First-principles data

| formula | symmetry | system | method | remark | result |
|---|---|---|---|---|---|
| HfF2 adsorbed on HfN(100) exposing both Hf and N atoms | - | - | RPBE//rev-vdW-DF2 | the same calculation in rev-vdW-DF2 missed its lab check | formation energy (against Hf(s), HF(g) and H2(g)) -3.43 eV |
| elementary step CNH* → NH* + C* on the Si-terminated HfSi(210) slab (lattice axes b < c < a) | - | - | rev-vdW-DF2 | this method missed its lab check; the surface itself rearranges; a much lower path may exist | activation barrier from the adsorbed reactant 1.25 eV |
| Ga vacancy near the pseudomorphic Al0.5Ga0.5N/GaN(0001) interface | - | d = 1.0 Å into GaN from interface 1, the (0001) (Ga-polar) face of GaN against Al0.5Ga0.5N, 4-fold N coordination, Fermi level at the GaN valence-band maximum, vs. α-Ga | hybrid DFT (HSE06) | one site in one model; a hybrid's energy for a metal is a doubtful reference; not checked against measurements | formation energy (charge 0) 7.80 eV; formation energy (charge -1) 9.16 eV; formation energy (charge -2) 10.97 eV; formation energy (charge -3) 13.19 eV |
| clean Au(111) | - | band of the antisymmetric C-H stretch of CH3 bonded to N (4 modes per cell) at the reacting site after the step SiMe3(NMe2) → SiMe3* + NMe2*, 1.2 nm² surface cell | rev-vdW-DF2 | such values missed their lab check in r2SCAN+rVV10; the real surface's full reconstruction is left out; the product may have lower forms | harmonic wavenumber (intensity-weighted mean) 2930 cm-1 |
| parallel-aligned BN homobilayer undergoing in-plane interlayer translation from Ab Bc to Ab Ca registry | - | under +4% biaxial strain, stacking listed bottom to top, anions in uppercase | optB86b-vdW | not checked against measurements; this method probably binds layers somewhat too strongly | interlayer binding energy 23.25 meV/Å²; sliding barrier 5.30 meV per unit cell; sliding barrier per area 0.899 meV/Å² |
| hexagonal GeO2 | - | interstitial ruthenium (Ru_i), lowest-energy state along the hop path | DFT (PBEsol) | the supercell may bias an open shell's anisotropy; not checked against measurements | lowest principal value of the elastic dipole (positive if it expands the crystal) (charge +1, Fermi level at the valence band top) -0.6 eV; middle principal value of the elastic dipole (positive if it expands the crystal) (charge +1, Fermi level at the valence band top) 1.9 eV; highest principal value of the elastic dipole (positive if it expands the crystal) (charge +1, Fermi level at the valence band top) 7.1 eV |
| clean Mo(110) | - | surface Mo atom (bonded to 10 Mo, and to F of the adsorbate; 0.1 Å above the adsorbate-free surface's top heavy atom) beside intact adsorbed CH3F, adsorption density 0.89 nm⁻² | r2SCAN on r2SCAN+rVV10 geometries | - | Bader charge of Mo (ground state) 0.12 e; Bader charge of Mo (with the core hole, counting its charge) -0.29 e |
| amorphous indium gallium oxide with an atomic In:Ga ratio of 1:2 | - | Ga atom (bonded to 4 O; 3.93 Å from the defect) at an O vacancy holding one H (charge -1; as H on metal; the missing O was bonded to 1 In and 2 Ga; nearest metals Ga at 1.5 Å, In at 1.6 Å, Ga at 2.3 Å, Ga at 3.3 Å and In at 3.4 Å) | HSE06 on r2SCAN geometries | such values missed their lab check; a learned potential made the glass; metals trap two of the electrons, and in HSE06 such forms are almost never as stable as charge +1 | quadrupole coupling C_Q of ⁷¹Ga -14.8 MHz |
| 3C-SiC | - | carbon-site vanadium, q = +3, V displaced from the lattice site on relaxation, similar to a vacancy–interstitial complex | r2SCAN + T-matrix | not checked against measurements; the defect's scattering is probably a little low; a charged defect's resonance can depend on the cell's size | lowest resonant phonon-scattering frequency (sharp or broad, from the scattering phase shifts) 4.5 THz |
| rock salt-type AlN:Li,Hf (12.5% Li, 25% Hf, relative to all cations) | - | relaxed lattice parameters and positions (zero stress), one Al30Hf12Li6N48 SQS, no configurational averaging | HSE06 on r2SCAN+rVV10 geometries | not checked against measurements | highest filled level relative to the wurtzite phase's (aligned at the anions) -0.02 eV; lowest empty level relative to the wurtzite phase's (aligned at the anions) -0.77 eV |
| exit-channel complex of the gas-phase reaction Cu(acac)2 + SiCl4 → Cu(acac)Cl + SiCl3OC(CH3)(CHC(CH3)(O)) | - | doublet; acac: acetylacetonate | ωB97X-D3(BJ) | - | entropy at 298 K and 1 bar relative to the separated reactants -169.2 J/(mol K); Cu-Cl distance (additional bond between the two reactants) 2.84 Å; Cu-Cl Mayer bond order (additional bond between the two reactants) 0.12; total Hirshfeld charge on the first reactant's atoms 0.49 e; net spin population on the first reactant's atoms 0.92 |
| α-cristobalite SiO2(101) with 4.9 single silanols per nm² | - | O atom (in C3H9O4Si; bonded to H and O; donating an H bond to O) of the adsorbed product of the step O-SiHMe(OEt)* + O3 → O-SiMe(OEt)(OOOH)* (earlier: SiHMe(OEt)2 binds at O-H and loses OEt as EtOH), coverage 0.61 per nm² | r2SCAN ΔSCF on r2SCAN+rVV10 geometries | its lab check passed, but had no case like this; the product may have lower forms; less sure, as electrons probably drifted into a level that the hole pulls down | core-level O 1s binding energy (from the vacuum level of the adsorbate-free surface, calibrated to one measured line) 539.69 eV; core-level O 1s binding-energy shift (relative to the substrate's own line) 1.71 eV; final-state (screening) part of the O 1s shift (relative to the substrate's own line) 0.03 eV |
| Pca2₁ HfO2 with Sr on 6.25% and Mo on 6.25% of the cation sites | - | relaxed lattice parameters and positions (zero stress), one Hf28Sr2Mo2O64 SQS, no configurational averaging | r2SCAN+rVV10 | not checked against measurements | lattice constant a 5.253 Å; lattice constant b 5.051 Å; lattice constant c 5.077 Å |
| Hf0.5Zr0.5O2 with the monoclinic P21/c structure, Ca acceptors on 6.25% of the cation sublattice, O-site vacancies (3.12%) providing charge compensation | - | in-plane lattice fixed to the polar phase's (001) plane at +2% biaxial strain, most stable orientation of this phase, one Hf15Zr15Ca2O62 special quasirandom structure | r2SCAN+rVV10 | - | mean Bader charge of Ca 1.57 e; mean Bader charge of O -1.35 e |
| Te-site-doped CdTe (F-43m) with 9.0×10²⁰ Br atoms per cm³ (6.25% of that sublattice) | - | regular array of uncharged dopant atoms, r2SCAN+rVV10-optimized cell of the undoped host, spin-orbit effects omitted | HSE06 on r2SCAN geometries | not checked against measurements | number of free electrons per dopant 1; calculated band gap of the undoped host 1.541 eV |
| initially bare TiN(100), then modified (N replaced by 3 F: 1.4 per nm²) | - | recoil ejection of TiF from the surface, kick along the outward normal to the group TiF as a whole, which has 4 Ti-N and 1 Ti-F bonds to the surface and whose Ti lies 1.79 Å below the highest atom, 0.71 nm² cell at 0 K, one trajectory after a recoil of 8.397 eV | r2SCAN molecular dynamics | - | rise of the TiF (at 120.68 fs) 3.51 Å; rise of the TiF (at 151.56 fs) 4.00 Å |
| In-Ga-Zn oxide (amorphous, 1:4:1 metal atomic ratio) | - | O atom (bonded to 2 Ga and 1 Zn; 3.06 Å from the defect) at an O vacancy (charge +2; the missing O was bonded to 1 In, 2 Ga and 1 Zn; nearest metals In at 2.4 Å, Ga at 2.5 Å, Zn at 2.7 Å, Ga at 2.8 Å and Zn at 3.2 Å) | HSE06 on r2SCAN geometries | such values missed their lab check; a learned potential made the glass; includes a lasting rearrangement of the glass | quadrupole coupling C_Q of ¹⁷O 5.48 MHz |
| gas-phase dissociative electron attachment e⁻ + PMe2(NiPr2) → PMe(NiPr2)⁻ + CH3 | - | - | B2GP-PLYP-D3(BJ)//ωB97X-D3(BJ) | not checked against measurements | thermochemical threshold energy at 0 K 2.37 eV |
| aqueous cleavage of the Ge-O bond of Ge(GeH3)3-OGeH3 (a cluster model of germanium's native oxide) by acid hydrolysis with H3O⁺ | - | explicit solvation by 3 further H2O, 1 mol dm⁻³ etchant, by an associative mechanism | ωB97M-V/C-PCM//B3LYP-D4 | this method missed its lab check; the change with temperature is unreliable; rough, as its top isn't a saddle | log10 of the Eyring rate per bond in s⁻¹ (80 °C, 1 mol/L of etchant) 3.9; log10 of the Eyring rate per bond in s⁻¹ (160 °C, 1 mol/L of etchant) 3.9 |
| the reaction Rh(cod)(Cp)* → Rh(cyclo[CH2CH2CHCHCH2CHCHCH])(Cp)* + H* on Rh(211) precovered with 7.9 O per nm² | - | 1.78 nm² cell, cod: 1,5-cyclooctadiene | RPBE//rev-vdW-DF2 | the barrier may be too high, as the path starts above the reactants' lowest state; the layer rearranges into a higher form than its reference, and a lower one may exist | energy of the transition state relative to the gas-phase reactant 3.45 eV; energy of the transition state less that on the clean surface, both relative to the gas 2.74 eV |
| ZnInGaO4 | No. 160 | gallium-site silver (Ag_Ga), direction-averaged, ordered cell, neutral charge state | HSE06 (partly with r2SCAN force constants) + T-matrix and Boltzmann transport | the same calculation in r2SCAN missed its lab check; the real, disordered material conducts heat much less well | threshold defect concentration (lowering the lattice thermal conductivity at 300 K by 10%) 3.4e+19 cm⁻³; threshold defect concentration (lowering the lattice thermal conductivity at 300 K by 50%) 9.8e+20 cm⁻³ |
| clean Ru(0001) | - | band of the rock of CH2 bonded to C and three Ru (one mode per cell) at the reacting site before the step Et* → CH2=CH2* + H* (earlier: Et is adsorbed alone), 1.0 nm² surface cell | r2SCAN+rVV10 | such values missed their lab check in r2SCAN+rVV10 | harmonic wavenumber 616 cm-1; harmonic wavenumber with D in place of H 462 cm-1 |
| monoclinic HfO2 | - | interstitial arsenic (As_i), q = +3, defect density 1×10²⁰ cm⁻³, RTA at 300 K, without phonon-carrier scattering | r2SCAN + T-matrix and Boltzmann transport | this method missed its lab check on dopants that give free carriers; the defect's scattering is probably a little low; the host's anharmonic force constants fit less well than usual | phonon frequency (below which 50% of the heat is carried) 2.0 THz; phonon mean free path (below which 50% of the heat is carried) 42 nm |
| alpha-Al2O3 | R-3c | Ca on Al's site next to Cl on O's site, charge 0, atom: Cl with 3 Al at 2.13 to 2.24 Å, 1 Ca at 2.49 Å and 5 O at 2.70 to 2.73 Å, part of the defect | PBEsol ΔSCF on r2SCAN geometries | such values missed their lab check, which had only other elements | core-level Cl 2p binding-energy shift (relative to Cl on O's site at charge +1) -0.79 eV |
| isolated Ti adatom on Cu(110) under 3% biaxial compressive strain | - | - | transition-state theory on RPBE with r2SCAN+rVV10's prefactor | not checked against measurements; the adatom is metastable, as it's lower once it enters or rearranges the surface | rate per path of hopping in the second easiest direction (25 °C) 2.6e-12 s⁻¹; rate per path of hopping in the second easiest direction (100 °C) 2e-07 s⁻¹; rate per path of hopping in the second easiest direction (250 °C) 0.076 s⁻¹; rate per path of hopping in the second easiest direction (400 °C) 93 s⁻¹ |
| Si–H bond cleavage in SiH(SiH3)(OH)-H (Si cluster model) by H2O in aqueous solution | - | associative pathway in pure water, 3 extra explicit H2O | DLPNO-CCSD(T)/CBS//B3LYP-D4 plus ωB97M-V/SMD solvation | this method missed its lab check; in ωB97M-V/SMD it lies below a neighboring minimum, so is no barrier from that side | Gibbs energy of the first transition state relative to the separated reactants (Si-O forms and 2 H transfers, 25 °C) 103.5 kJ/mol |
| amorphous gallium zinc oxide with an atomic Ga:Zn ratio of 5:1 | - | Ga atom (bonded to 4 O; 3.88 Å from the defect) at an O vacancy with one H 4.0 Å away (charge +1; as H on metal; the missing O was bonded to 3 Ga; the metals nearest to the vacant site are Ga at 1.7 Å, Ga at 2.1 Å, Ga at 2.4 Å, Ga at 3.0 Å and Ga at 3.4 Å) | DFT (r2SCAN) | such values missed their lab check; a learned potential made the glass; includes a lasting rearrangement of the glass | quadrupole coupling C_Q of ⁷¹Ga -6.2 MHz; field-gradient asymmetry η 0.79 |
| vacancy-compensated Eu-doped Pca2₁ Hf0.5Zr0.5O2, Eu on 6.25% of cation sites and vacancies on 1.56% of O sites | - | all stresses relaxed to zero, one SQS model Hf15Zr15Eu2O63, homogeneous (not domain-wall) switching with polar and spacer layers swapped | DFT-LDA | not checked against measurements | switching barrier 42.5 meV per formula unit; energy of the reversed state relative to the start, with the dopants left in place 20.6 meV per formula unit; spontaneous polarization (half the charge switched along c) 50.7 μC/cm² |
| diffusion of the interstitial Cl in bulk WC-type TaN | - | - | RPBE | not checked against measurements; the defect's lowest form includes an antisite, and might come apart; some host atoms leave their sites in the lowest form | migration barrier 3.66 eV |
| Ir(EtCp)(cod) adsorbed on Ir(211) precovered with 7.7 CO per nm² | - | 1.82 nm² cell, cod: 1,5-cyclooctadiene | rev-vdW-DF2 | this method missed its lab check on clean surfaces | adsorption energy (negative if bound) -1.88 eV |
| fourth transition state in the aqueous cleavage of the Si-N bond of SiF3-N(SiH3)2 (a cluster model of silicon nitride) by F⁻ | - | 6 further explicit waters, etchant at 1 mol/L, associative path; at this point: Si-N breaks | B3LYP-D4/C-PCM | - | Si-N distance (bond to the leaving group) 2.706 Å; magnitude of the imaginary frequency 72 cm-1 |
| a shorted capacitor of wurtzite Al0.67Sc0.33N (0001) between Ti-ended TiN(111) electrodes | - | 8 cation planes thick, ordered alloy with zigzag chains of the rarer cation, rock-salt TiN strained to fit the film, abrupt single-domain model, with Mo in place of the metal of the electrode's first plane at its top interface, polarized away from the top interface | TASK on r2SCAN+rVV10 geometries | not checked against measurements; the electrode is strained by up to 5.6%; an electrode reconstructed | out-of-plane electric field in the film (negative if it opposes the polarization) 5.0 MV/cm |